Computed values

- MgZnO2 (Pmc2_1): PBE configurational energy (Pmn21 ordering taken as zero) -2.012 meV/atom
- InGaP2 (Amm2): PW91 (remark: doubtful: it includes the strain energy of another functional's geometry) configurational energy (Pmn21 ordering taken as zero) 7.504 meV/atom